Calculated properties

Ge₂Sn₄SiC (Amm2), +1.6% strain along [100], no Poisson relaxation by DFT-PBEsol -> lowest optical phonon at the zone centre (negative if imaginary) 40.06 cm⁻¹
LaWO₄ (Cmmm), keeping the ScWO₄ lattice by DFT-r2SCAN -> lowest optical phonon at the zone centre (negative if imaginary) -286.5 cm⁻¹
LaZr₂Ir₂ (I4/mmm), pressure: 3 GPa by DFT-HSE06 -> lowest optical phonon at the zone centre (negative if imaginary) 79.57 cm⁻¹
TlF (P4/nmm), pressure: 1.5 GPa by rVV10 -> lowest optical phonon at the zone centre (negative if imaginary) 41.23 cm⁻¹